First-principles data

r2SCAN gives the neutral Mg vacancy (site 3 of 4) in ordered Mg0.5Zn0.5O (Cm) (cell size N_atoms = 32) a net spin moment of the cell of 1.999 μB and a largest spin moment on one atom of 0.439 μB.
PET-MAD-S 1.6 (machine-learned potential) gives the InGa2Sb3(010) surface (Imm2) (20.2-Å-thick slab) a surface energy of 0.53 J/m2.
PET-OMat-S (machine-learned potential) gives the TiCrN2(110) surface (P4/mmm) (6.3-Å-thick slab) a surface energy of 0.92 J/m2.
LDA predicts that the (100) surface of Te (Cmmm) (4.5 Å film) (remark: doubtful) has a density of states within about 0.2 eV of the Fermi level of 0.947 states/eV per atom.
PBE predicts that SnGeSb2TeSe4 (Cm) has a mean distance from Te to its 4 nearest neighbours of 2.997 Å and a mean distance from Se to its 4 nearest neighbours of 2.918 Å.
PBE predicts that Ga incorporated on the Ge sublattice in ordered Ge0.5Si0.5C (P-4m2) (1 out of 8) has a substitution energy of 1.22 eV.
optB88-vdW predicts that the Y4InN5(010) surface (Immm) (4.8-Å-thick slab) has an ionization energy of 3.61 eV.
PBEsol gives Pb2SnTiO6 (P4mm) a lattice constant a of 5.614 Å and a lattice constant c of 4.175 Å.
PBE predicts that the WN(10-10) surface (P63mc) (10.1-Å-thick slab) has a mean distance to the nearest neighbour of 1.998 Å, a distance between the film's outermost nuclei of 8.769 Å and a shortest distance between two atoms of 1.963 Å.
SevenNet-l3i5 (machine-learned potential) gives ScInO3 (R32) a bulk modulus of 163 GPa.
r²SCAN+D3(BJ) predicts that ordered W0.5Mo0.5TeSe (Pm) has an energy of formation of -0.43 eV/atom.
PET-OMat-S+D3(BJ) (machine-learned potential) predicts that LiGaS2 (R3m) has an energy of formation of -1.02 eV/atom.
When ZnS (phase not stated) is measured, the ionisation energy is 7.5 eV (photothreshold). LDA gives the 2H-ZnS(10-10) surface (13.1-Å-thick slab) an ionization energy of 5.95 eV.
r2SCAN predicts that a (111) slab of CaF2 (ca. 9 Å thick) has a lattice constant a of 3.846 Å and a mean distance to the nearest neighbour of 2.359 Å.
PBEsol gives the ordered W0.6Mo0.4(010) surface (Fmmm) (9.0-Å-thick slab) a density of states within about 0.2 eV of the Fermi level of 0.856 states/eV per atom.
When Ga2O3 (C2/m) is measured, the electron affinity is 4 eV. PBE+D3(BJ) gives the corundum-type Ga2O3(0001) surface (6.7-Å-thick slab) an electron affinity of 4.14 eV.